LuAgP2S6 [P-31c, trigonal] was studied in HSE06+D3, where its net magnetization equals 0.00 Bohr magnetons per atom.